compound & case & theory & remark & result \\
\hline
amorphous InGaZnO4 quenched at 3 K/ps & O atom (neighbours Ga at 1.87 Å (which has 4 O), Zn at 1.97 Å (4 O), In at 2.07 Å (4 O); 3.95 Å from the defect) at an O vacancy holding two H (charge +1; as H2; the missing O was bonded to 1 In, 1 Ga and 1 Zn; nearest metals In at 2.1 Å, Zn at 2.4 Å, Zn at 2.9 Å, Ga at 3.0 Å and Ga at 3.2 Å) & LAK on r2SCAN geometries & a learned potential made the glass; it may ionize in a larger cell; this form is never the stable one in HSE06 & site-projected s spin magnetisation (PAW sphere) 0.006 electrons; p contribution to the atom's net spin in its projector augmented-wave (PAW) sphere 0.060 electrons \\
non-crystalline In–Ga–Zn oxide with [In]:[Ga]:[Zn] = 3:1:1 & O atom (bonded to 1 In, 1 Ga and 1 Zn; 3.99 Å from the defect) at interstitial H (charge -1; as a hydroxyl; nearest metals Zn at 2.3 Å, Zn at 2.4 Å, Ga at 2.5 Å, Ga at 2.6 Å and In at 2.6 Å) & DFT (r2SCAN) & such values missed their lab check; a learned potential made the glass; it may ionize in a larger cell; metals trap two of the electrons, and in HSE06 such forms are almost never as stable as charge +1 & ¹⁷O quadrupole coupling constant (C_Q) 5.06 MHz; EFG tensor asymmetry 0.59 \\